Computed values

Crystal	Space group	Theory	Result
SnBa2As2	#14	r²SCAN+rVV10	nearest neighbours (Sn–As) 2.59 Å; nearest neighbours (Ba–As) 3.23 Å
YCuZn	Pnma	r²SCAN	nearest neighbours (Cu–Zn) 2.51 Å; nearest neighbours (Y–Cu) 2.91 Å